monoclinic HfZr2CN2 (space group C2, monoclinic), +1.2% uniaxial strain along [010]
functional: PBE
cell volume per atom: 12.4 Å^3/atom

trigonal Ru2Ni5Ge2Si2 (space group P3m1, trigonal)
functional: LAK
theoretical band gap: 0.00 eV

hexagonal ErSi2 (space group P6/mmm, hexagonal), -2% uniaxial strain along [0001]
functional: PBEsol
cell volume per atom: 17.5 Å^3/atom

Nb4VC2N3 (space group P-6m2)
functional: PBEsol
formation enthalpy: -0.90 eV/atom

cubic Na2O (space group Pn-3m, cubic)
functional: PET-MAD-S 1.6 (machine-learned potential)
elastic tensor component C11: 28.30 GPa
elastic tensor component C12: 35.18 GPa
elastic tensor component C44: 12.36 GPa

TiAl (space group P-6m2)
functional: r2SCAN
density of states within about 0.2 eV of the Fermi energy: 1.158 states/eV per atom
average Fermi velocity: 3.173 10⁵ m/s

hexagonal ordered Ta0.5Nb0.5C (space group P-6, hexagonal), -2.4% biaxial strain in the (0001) plane, other dimensions held
functional: PET-MAD-S 1.6 (machine-learned potential)
E_strain: 28.69 meV/atom
average of the two in-plane principal stresses (tension taken as positive): -16.40 GPa

MgY2GeO6 (space group P4/mmm)
functional: PBEsol
cell volume per atom: 10.7 Å^3/atom

Bi3SbS3Te3, two-dimensional crystal
functional: PBE
remark: doubtful
EA: 4.86 eV

orthorhombic SrCrGe2O7 (space group Cmcm, orthorhombic)
functional: PBE+U
formation enthalpy: -2.26 eV/atom

orthorhombic K5LiS6 (space group Amm2, orthorhombic)
functional: r2SCAN
remark: doubtful: it includes the strain energy of another functional's geometry
formation enthalpy: -1.06 eV/atom

chalcopyrite MgSiN2 (space group I-42d), -1% uniaxial strain along [001]
functional: MACE-MPA-0+D3(BJ) (machine-learned potential)
cell volume per atom: 10.5 Å^3/atom

In2PAs (space group Pmn21), +1.5% shear strain between [010] and [001]
functional: HSE06
theoretical minimum direct band gap: 0.906 eV

tetragonal LiPbTiH6 (space group P42/mmc, tetragonal)
functional: PET-OMat-S (machine-learned potential)
formation enthalpy: 0.12 eV/atom

orthorhombic Al3PAs2 (space group Imm2, orthorhombic), +2% uniaxial strain along [010]
functional: GW (G₀W₀@PBE)
theoretical band gap: 1.99 eV

orthorhombic HfZrV2Si4 (space group Pmmm, orthorhombic), on the lattice of HfZrTi2Si4
functional: PBEsol
average nearest-neighbour interatomic distance: 2.603 Å
average nearest-neighbor distance at the 12-coordinate V site: 2.750 Å

tetragonal Mg4PbP2As2 (space group P4/mmm, tetragonal)
functional: MACE-MPA-0 (machine-learned potential)
formation enthalpy: -0.23 eV/atom

cubic AgVO3 (space group Fd-3m, cubic), on the lattice of AgTaO3
functional: r²SCAN+D3(BJ)
harmonic mean of the directional hole effective masses: 0.871 m_0

KPtS6I (space group P312), +0.75% biaxial strain in the (10-10) plane
functional: MACE-MPA-0 (machine-learned potential)
cell volume per atom: 30.3 Å^3/atom

rhombohedral LiBiTe2 (space group R-3m, rhombohedral)
functional: HSE06@PBE
theoretical minimum direct band gap: 1.488 eV

tetragonal ScPO4 (space group I-4, tetragonal)
functional: PBEsol
remark: without LO-TO splitting
highest optical phonon frequency at Γ: 1074 1/cm

monoclinic PtNi3GeSi3 (space group Pm, monoclinic)
functional: SevenNet-0 (machine-learned potential)
formation enthalpy: -0.49 eV/atom

rhombohedral InGa2AlO6 (space group R3, rhombohedral), +1.5% uniaxial strain along [0001]
functional: PBEsol
cell volume per atom: 10.1 Å^3/atom

orthorhombic ordered Si0.5Ge0.5 (space group Pmna, orthorhombic), -3% biaxial strain in the (001) plane
functional: HSE06
theoretical band gap: 0.65 eV
lab value: Si0.5Ge0.5 (alloy, amorphous): optical gap 1.43 eV (film, hydrogenated a-Si,Ge:H, about 50 at.% Ge, magnetron sputtered, Tauc plot)